Computed values

r²SCAN+rVV10 run on pristine monoclinic ZrO2(-111), Ta atom (bonded to 5 N, and to O of the surface) of intact adsorbed Ta(NMe2)5, areal coverage of 0.75 per square nanometer (remark: partly dissociated, with a bond stretched by over 18%) finished: shortest Ta–N bond = 2.01 Å, longest Ta-N bond distance = 2.45 Å, Ta(adsorbate)-O(surface) bond distance = 1.98 Å, Δz above the uppermost heavy atom of the adsorbate-free surface = 2.0 Å